Calculated properties

monoclinic Lu3ScN2O3 (Cm, No. 8) by DFT (LDA) (remark: doubtful: it includes the strain energy of another functional's geometry) → ΔE_mix vs. C2/m Lu4N2O3 and C2/m Sc4N2O3 4.901 meV atom⁻¹